Within DFT (r2SCAN), a dilute Tc solute in PtB (R-3m) is found to have a heat of solution of Tc on Pt's site of 0.33 eV, a heat of solution of Tc on Pt's site at saturation of 1.75 eV, a change of volume by one atom of Tc on Pt's site of -1.2 Å³ and a binding energy of Tc on Pt's site with a vacancy of 0.07 eV.